Simulation summary

HSE06-D3(BJ) on r2SCAN+rVV10 geometries predicts that monolayer PtSSe on monolayer HfS$_{2}$, S-Pt-Se from the bottom, in the stacking halfway between AbC AbC and AbC BcA (stacking sequence read from the bottom up, capital letters denote anions, lattice-matched by strain) (remark: not checked against measurements; sensitive to the layer spacing, which this method didn't relax) has a ΔE$_{stack}$ vs. AbC AbC of 46.63 meV per unit cell.

r2SCAN gives a Ga dangling bond (backed by three N) with added SH near the interface of Al2SiO5 on GaN(0001) (distance from interface 1 0.8 Å, within GaN, (0001) Ga-face in contact with Al$_{2}$SiO$_{5}$) (remark: one site in one model; a metastable level in HSE06; a lower structure may be missing; the passivant also bonds to other atoms; a nearby site is lower; a lower state of another sort isn't counted; its depth differs with its charge; the same calculation in HSE06 missed its lab check) a +1/0 trap level above the GaN valence band edge of 0.24 eV.

DLPNO-CCSD(T)/CBS//B3LYP-D4 plus ωB97M-V/SMD solvation predicts that the aqueous cleavage of the Si-C bond of Si(OH)2F-CH3 (a cluster model of a low-k organosilicate) by NH2O⁻ (3 further explicit waters, etchant at 1 mol/L, associative path) (remark: this method missed its lab check; the change with temperature is unreliable; B3LYP-D4 and ωB97M-V disagree, so the saddle may be misplaced) has a log10 of the reaction rate per bond in 1/s from the Eyring equation at 80 °C with 1 M etchant of -10.2.

transition-state theory with Eckart tunneling on PW6B95-D3(BJ)//ωB97X-D3(BJ) predicts that the ligand redistribution SiH$_{2}$I$_{2}$(g) + Al(CH$_{3}$)$_{2}$Cl(g) → SiHClI$_{2}$(g) + AlH(CH$_{3}$)$_{2}$(g) (remark: not checked against measurements) has a log10 of the bimolecular rate constant in cm³/(molecule·s) at 100 °C (high-pressure limit) of -24.9, a log10 of the bimolecular rate constant in cm³/(molecule·s) at 200 °C (high-pressure limit) of -22.9, a log10 of the bimolecular rate constant in cm³/(molecule·s) at 300 °C (high-pressure limit) of -21.5 and a log10 of the bimolecular rate constant in cm³/(molecule·s) at 400 °C (high-pressure limit) of -20.5.

RPBE//rev-vdW-DF2 gives the reaction Al(Me-amd)(C2H5)2* → Al(C2H5)2* + Me-amd* on Al-terminated Ni2Al3(10-11) (Me-amd: N,N'-dimethylacetamidinate) an E$_{TS}$ − E$_{IS}$, with the adsorbed reactant as initial state of 0.83 eV and an E$_{a}$,app (from the gas-phase reactant) of 0.43 eV.

r2SCAN+rVV10 gives the reaction O-H* + O-Ti(OMe)3* → (O)2Ti(OMe)2* + MeOH (later ligand exchange; following O-H* + Ti(OMe)4 → O-Ti(OMe)3* + MeOH; the grafted Ti is bonded to one O and one OH of the surface) on hydroxylated anatase TiO$_{2}$(001) with 4.7 terminal OH/nm² (surface cell area 1.28 nm²) (remark: this method missed its lab check on barriers; may be largely strain; other bonds change too) an energetic span δE, max(E$_{j}$ − E$_{i}$) with state j after state i, desorption included of 1.16 eV.

harmonic transition-state theory on RPBE//rev-vdW-DF2 predicts that the reaction Ru(cod)(CO)3* → Ru(cod)(CO)2* + CO* on Ru(0001) precovered with 7.5 CO per nm² (1.59 nm² cell, cod: 1,5-cyclooctadiene) (remark: a ligand is bound by another atom than usual; may be too fast, as any rise to the separated fragments isn't counted; the reactant is unbound in this method, so this means little) has a decadic logarithm of the forward rate coefficient in s⁻¹ at 200 °C of 13.0, a decadic logarithm of the forward rate coefficient in s⁻¹ at 300 °C of 13.1 and a decadic logarithm of the forward rate coefficient in s⁻¹ at 400 °C of 13.1.

r2SCAN+rVV10 gives HNMe2 adsorbed on α-quartz SiO2(0001) with 9.7 F per nm² (coverage 0.70 per nm², intact) a substrate deformation energy E$_{def}$,sub of 1.36 eV, a ΔE$_{def}$ of the adsorbate of 0.06 eV, an interaction energy of the deformed adsorbate and surface of -2.36 eV and a nonlocal correlation contribution to the adsorption energy (dispersion) of -0.27 eV.

DD-PBE0 on HSE06 geometries gives a complex of a Li-for-Ga substitution and a F-for-O substitution in monoclinic gallium oxide (charge 0, spin 1/2, on the Ga site with 4 O at a mean 1.84 Å and the O site with 3 Ga at a mean 1.91 Å, about C1 symmetry, nucleus: Ga with 4 O at 1.83 to 1.86 Å, 3.33 Å from the atom with the most spin) (remark: the isotropic part lacks core polarization) an isotropic hyperfine parameter a(⁶⁹Ga) of -13.8 MHz and a b(⁶⁹Ga) (axial hf term, A∥ = a + 2b) of 0.49 MHz.

LAK on r2SCAN geometries gives diamond-structure Si (Fd-3m) in which Mn replaces 1.56% of the atoms (N_Mn = 7.7×10²⁰ cm⁻³) (ordered doping, neutral -43m-symmetry centers, lattice parameters constrained to undoped r2SCAN values, excluding spin-orbit coupling) (remark: not checked against measurements) a cell volume times rms matrix element of the dopant potential between conduction states separated by 0.58 Å⁻¹ and lying 0.04 eV from the band edge of 23 eV Å³.

PBE0-D3(BJ) on r2SCAN+rVV10 geometries predicts that the reaction S-S + HCl → S-Cl + H-S of one molecule with one S-S bond in vitreous GeS$_{2}$ (d(S–S) = 2.06 Å for a single typical bond, attacked S: 1 S, 1 Ge, leaving S: 1 S, 1 Ge, 94° to the bond) (remark: barely checked against measurements; a learned potential made the glass; probably about 0.2 eV too low, to judge by coupled cluster on molecules) has an energy of the transition state with respect to the separated reactants (free molecule and glass) of 1.81 eV and an E$_{a}$ (from the molecule's lowest state next to the bond) of 2.18 eV.

DD-PBE0 on HSE06 geometries gives a complex of a Li-for-Al substitution and a Ca-for-Al substitution in aluminum nitride (charge 0, spin 1/2, about C1 symmetry, nucleus: Al with 4 N at 1.84 to 1.96 Å, 2.79 Å from the atom with the most spin) (remark: the isotropic part lacks core polarization) an isotropic component of the aluminum-27 hyperfine interaction of -6.09 MHz and an axial part b of the aluminum-27 hyperfine interaction (A∥ = A$_{iso}$ + 2b) of 2.03 MHz.